Crystal & Case & Theory & Remark & Lattice thermal conductivity at 300 K (free paths limited by boundaries to 20 nm) [W/(m K)] & Lattice thermal conductivity at 300 K (free paths limited by boundaries to 100 nm) [W/(m K)] & Lattice thermal conductivity at 300 K (free paths limited by boundaries to 1000 nm) [W/(m K)] \\
\hline
3C-silicon carbide & sodium-on-silicon substitution, neutral, 3 unpaired electrons, 1e20 defects/cm³ & r2SCAN + T-matrix and Boltzmann transport & this method missed its lab check; leaves out scattering by the defect's spin or reorientation; may not be converged in the phonon mesh; the change in the bonds probably reaches beyond the atoms calculated & 28.4 & 59.7 & 101 \\